Task: estimate the r2SCAN meta-GGA result for YZn₂Ga₂ [No. 129].
Answer: heat of formation -0.51 eV per atom

Task: estimate the DFT (PBEsol) result for InAu₂Sb [No. 38].
Answer: heat of formation -0.14 eV per atom

Q: What does rev-vdW-DF2 give for RbTlF₂ [No. 38] ((1,1) superlattice)?
A: The heat of formation is -2.24 eV per atom.

Task: estimate the r2SCAN+rVV10 result for YTaS₄ [No. 10] (remark: doubtful: it includes the strain energy of another functional's geometry).
Answer: heat of formation -1.62 eV per atom

Q: What does DFT (PBEsol) give for anti-CdI2-type Ti2O [P-3m1]?
A: The heat of formation is -1.93 eV per atom.

Q: What does PET-OMAD-S (machine-learned potential) give for Zr₂Ta₂Pt₄SiGe₃ [No. 6] ((1,1) superlattice)?
A: The heat of formation is -0.83 eV per atom.

Q: What does RPA@PBEsol give for MnS2 [P63/mmc] (remark: doubtful: it includes the strain energy of another functional's geometry)?
A: The heat of formation is -0.57 eV per atom.
When MnS2 (hauerite, Pa-3) is measured, the formation enthalpy is -223.8 kJ/mol (298 K).

Q: What does SevenNet-l3i5 (machine-learned potential) give for Ru₂P₂SeS [No. 7] ((2,2) superlattice)?
A: The heat of formation is -0.53 eV per atom.